[HSE06 hybrid DFT] BaHgGe (P6_3/mmc) (remark: doubtful: it includes the strain energy of another functional's geometry): formation energy from the elements = -0.58 eV atom⁻¹
[MACE-MPA-0 (machine-learned potential)] Ca3Sc2HfO9 (P-3m1): formation energy from the elements = -3.03 eV atom⁻¹